the bismuth cadmium sulfide Bi2CdS4 (No. 12) (using the r2SCAN-rVV10 relaxed structure) was studied in G₀W₀@r2SCAN, plus r2SCAN's shift by spin-orbit coupling, where its calculated bandgap equals 1.56 eV. Within r2SCANh, delafossite CuLaO2 is found to have a calculated bandgap of 3.63 eV. Measurements on K2Au2SnS4 (P-1) find a band gap of 2.75 eV (triclinic). the potassium gold tin sulfide K2Au2SnS4 (No. 2) was studied in vdW-DF2, where its calculated bandgap equals 1.23 eV. As measured, Ba0.5Sr0.5TiO3 (alloy, Pm-3m) has an optical gap of 3.96 eV (film). Within r2SCAN with spin-orbit coupling, the barium strontium titanium oxide BaSrTi2O6 (No. 225) (r2SCAN-optimized structure) is found to have a calculated bandgap of 2.20 eV.